HfO2/SiO2 on Si(001), Si atom (bonded to 1 H at 1.50 Å, 2 O at 1.63 to 1.65 Å and 1 Si at 2.41 Å; bonded to the added H; 0.4 Å into the amorphous SiO2 from the Si/SiO2 interface at the channel's upper face) at interstitial H (charge -1; 1.4 Å into the amorphous SiO2 from the Si/SiO2 interface at the channel's upper face) in a stack | r²SCAN ΔSCF on HSE06 geometries (remark: atoms' shifts narrowly missed their lab check; one small model of the interface; the frozen core made Si's shifts 12% too large in test molecules; includes this model's interface dipole) | core-level Si 2p binding-energy shift (relative to the mean line inside the Si without the defect) 1.73 eV
Si4O5N2/Si(001) interface, Si atom (bonded to 2 O at 1.64 to 1.67 Å, 1 N at 1.73 Å and 1 Si at 2.42 Å; 1.5 Å from the defect's centre; 1.5 Å into the amorphous Si4O5N2 from the interface) at an N vacancy (charge 0; spin moment 1 μB; 0.4 Å into the amorphous Si4O5N2 from the interface) in a stack | HSE06 ΔSCF (remark: atoms' shifts narrowly missed their lab check; one small model of the interface; the mean of any spin-split line; the frozen core made Si's shifts 12% too large in test molecules; includes this model's interface dipole) | core-level Si 2p binding-energy shift (relative to the mean line inside the Si without the defect) 2.53 eV
4H-carborundum, interstitial Au (Au_i), 4H polytype, charge -1, on the Si site with 4 C at 1.88 to 1.89 Å, atom: Si with 3 C at 1.86 to 1.98 Å, 1 Au at 2.27 Å and 5 Si at 2.34 to 2.48 Å, part of the defect | PBEsol ΔSCF on r²SCAN geometries (remark: such values missed their lab check; the frozen core may make Si's shifts 10 to 20% too large) | core-level Si 2p binding-energy shift (relative to the mean over Si's sites in the perfect crystal) -0.77 eV
SiO2/Si(001) interface, Si atom (bonded to 1 H at 1.49 Å and 3 Si at 2.31 to 2.53 Å; 3.9 Å from the defect's centre; 0.9 Å into the Si from the interface) at a regular Si-Si bond with added H (charge -1; 0.3 Å into the amorphous SiO2 from the interface) in a stack | HSE06 ΔSCF (remark: atoms' shifts narrowly missed their lab check; one small model of the interface; the passivant doesn't stay bonded at the defect; the frozen core made Si's shifts 12% too large in test molecules) | core-level Si 2p binding-energy shift (relative to the mean line inside the Si without the defect) -1.10 eV
Al2O3 on Si(001), Si atom (bonded to 1 P at 2.29 Å and 3 Si at 2.36 to 2.44 Å; bonded to the added P; 1.7 Å into the Si from the interface) at a Si dangling bond (backed by three Si) with P in place of the Si (charge 0; 0.7 Å into the Si from the interface) in a stack | r²SCAN ΔSCF on HSE06 geometries (remark: atoms' shifts narrowly missed their lab check; one small model of the interface; the frozen core made Si's shifts 12% too large in test molecules) | core-level Si 2p binding-energy shift (relative to the same atom without the defect) 0.52 eV
SiO2 on 4H-SiC(0001) and (000-1) (model 4), Si atom (bonded to 3 C at 1.84 to 1.87 Å and 1 O at 1.85 Å; bonded to the added O; 3.3 Å into the 4H-SiC from the interface at the Si face (0001) of 4H-SiC) at a regular C-C bond with added O (charge +2; 0.9 Å into the 4H-SiC from the interface at the Si face (0001) of 4H-SiC) in a stack | r²SCAN ΔSCF on HSE06 geometries (remark: atoms' shifts narrowly missed their lab check; one small model of the interface; atoms move off their sites; the passivant doesn't stay bonded at the defect; a bond of the stack has broken; the named bond stays whole, and another breaks; the frozen core made Si's shifts 12% too large in test molecules) | core-level Si 2p binding-energy shift (relative to the mean line inside the 4H-SiC without the defect) 1.94 eV
hafnon (hafnium(IV) silicate), Ti–Si complex (Ti_Hf–Si_Hf), charge 0, atom: Si with 5 O at 1.72 to 1.91 Å and 1 Si at 2.55 Å, part of the defect | PBEsol ΔSCF on r²SCAN geometries (remark: such values missed their lab check; the frozen core may make Si's shifts 10 to 20% too large) | core-level Si 2p binding-energy shift (relative to the perfect crystal) 2.15 eV
orthorhombic Hf0.5Zr0.5O2(100) on amorphous SiO2, Si atom (bonded to 3 O at 1.63 to 1.65 Å and 1 Si at 2.39 Å; 1.4 Å from the defect's centre; 4.1 Å into the amorphous SiO2 from the interface) at an O vacancy (charge 0; 3.0 Å into the amorphous SiO2 from the interface) in a stack | PBEsol ΔSCF on HSE06 geometries (remark: atoms' shifts narrowly missed their lab check; one small model of the interface; the alloy is an ordered stand-in; the frozen core made Si's shifts 12% too large in test molecules) | core-level Si 2p binding-energy shift (relative to the mean line inside the amorphous SiO2 without the defect) -0.70 eV | initial-state part of the Si 2p shift (relative to the mean line inside the amorphous SiO2 without the defect) -0.13 eV | final-state (screening) part of the Si 2p shift (relative to the mean line inside the amorphous SiO2 without the defect) -0.57 eV
Si3N4/Al0.25Ga0.75N structure with polar interfaces, Si atom (bonded to 1 H at 1.51 Å and 3 N at 1.68 to 1.78 Å; 2.3 Å from the defect's centre; 2.1 Å into the amorphous Si3N4 from the interface at the metal face (0001) of Al0.25Ga0.75N) at interstitial H (charge +1; 1.8 Å into the amorphous Si3N4 from the interface at the metal face (0001) of Al0.25Ga0.75N) in a stack | r²SCAN ΔSCF on HSE06 geometries (remark: atoms' shifts narrowly missed their lab check; one small model of the interface; includes a wider rearrangement of the stack; a bond of the stack has broken; the frozen core made Si's shifts 12% too large in test molecules) | core-level Si 2p binding-energy shift (relative to the mean line inside the amorphous Si3N4 without the defect) -0.82 eV
Si2N2O/Si(001) interface, Si atom (bonded to 2 O at 1.62 to 1.66 Å, 1 N at 1.73 Å and 1 Si at 2.59 Å; 1.3 Å from the defect's centre; 3.3 Å into the amorphous Si2N2O from the interface) at an O vacancy (charge 0; 2.8 Å into the amorphous Si2N2O from the interface) in a stack | HSE06 ΔSCF (remark: atoms' shifts narrowly missed their lab check; one small model of the interface; the frozen core made Si's shifts 12% too large in test molecules; includes this model's interface dipole) | core-level Si 2p binding-energy shift (relative to the mean line inside the Si without the defect) 2.49 eV